PBE+D3(BJ) gives AlB7N8 in Pmm2 an a-axis lattice constant of 2.576 Å, a unit cell dimension b of 13.31 Å, a lattice constant c of 4.530 Å, a calculated density of 2.296 g/cm^3 and an average nearest-neighbour interatomic distance of 1.477 Å. GGA-PBEsol predicts that Hf2Zr2C3N in R-3m ((0001) biaxial strain, ε = -1.2%) has an a-axis lattice constant of 3.226 Å, a lattice constant c of 32.16 Å, a calculated density of 10.13 g/cm^3, an average nearest-neighbour interatomic distance of 2.266 Å, a shortest C–X distance (X in the first shell) of 2.234 Å and a longest C–X distance (X = first-shell neighbor) of 2.347 Å. GGA-PBEsol gives ordered Ge0.375Si0.625 in Amm2 ((100) biaxial strain, ε = -1%) an a-axis lattice constant of 3.924 Å, a unit cell dimension b of 7.720 Å, a lattice constant c of 10.90 Å, a calculated density of 3.603 g/cm^3, an average nearest-neighbour interatomic distance of 2.358 Å and a shortest Ge–X distance (X in the first shell) of 2.377 Å. rev-vdW-DF2 predicts that Al2B4N5P in Amm2 has an a-axis lattice constant of 6.316 Å, a unit cell dimension b of 2.642 Å, a lattice constant c of 15.65 Å, a calculated density of 2.520 g/cm^3 and an average nearest-neighbour interatomic distance of 1.556 Å.